Computed values

| crystal | space group | system | theory | result |
|---|---|---|---|---|
| AgCu$_{5}$Zn$_{4}$ | P4/mmm | - | r²SCAN | electronic DOS in a window of about ±0.2 eV centered on the Fermi energy 0.253 states/eV per atom |
| La$_{5}$Cu$_{4}$Zn | P4/mmm | (110) slab, 7.6 Å film | PBEsol | surface energy γ 0.92 J m⁻² |
| BiTaO4 | P-1 | Ge substituting for Bi (site 2 of 2), 1 in 4 | SevenNet-l3i5+D3(BJ) (machine-learned potential) | substitution energy E$_{sub}$ 1.26 eV |
| Co2ZrGe2 | I4/mmm | (100) surface, 5.7 Å film | MACE-MPA-0 (machine-learned potential) | surface energy γ 1.97 J m⁻² |